{"formula": "wurtzite BeO", "sg": "No. 186", "case": "interstitial K", "xc": "DD-RSH-CAM", "remark": "a lower state may be missing; the carriers may be the host's own; the guest may have taken a host atom's site; this method missed its lab check on levels", "emission width at 300 K (hole capture at charge 0) [eV]": 1.17}